Calculated properties

Q: What does LDA give for CaSiCl6 (#225)?
A: The formation energy from the elements is -1.65 eV atom⁻¹.

Q: What does r2SCAN+rVV10 give for MoSn3Te8 (#156) (remark: doubtful: it relaxed to a cell whose proportions differ from the given one's by over 8%)?
A: The formation energy from the elements is -0.07 eV atom⁻¹.

Task: estimate the MACE-MPA-0 (machine-learned potential) result for RhPtCuAl6 (P4mm).
Answer: formation energy from the elements -0.47 eV atom⁻¹

Task: estimate the LDA result for Cr2TaHfC4 (#10) (remark: not the ground state; doubtful: it includes the strain energy of another functional's geometry).
Answer: formation energy from the elements -0.24 eV atom⁻¹

Task: estimate the PBEsol result for ScPt6Ag (#123).
Answer: formation energy from the elements -0.52 eV atom⁻¹

Q: What does r2SCAN give for Mg3Sn3S2Te4 (P4mm)?
A: The formation energy from the elements is -0.65 eV atom⁻¹.

Q: What does PBEsol give for HfRh (#123)?
A: The formation energy from the elements is -0.83 eV atom⁻¹.
In experiments on HfRh (phase not stated), the formation enthalpy is -191.6 kJ/mol, or -0.9929 eV/atom (calorimeter at 1400 K, high-temperature mixing calorimetry).

Task: estimate the mBEEF result for FeAu (#123).
Answer: formation energy from the elements -0.04 eV atom⁻¹